First-principles data

compound  space group  theory  molecular CO adsorption energy (DFT, r2SCAN) [eV]
V2AsSe(101)  P21/m, no. 11  r²SCAN  -1.98
Th3As2Se(103)  Immm, no. 71  r²SCAN  -1.43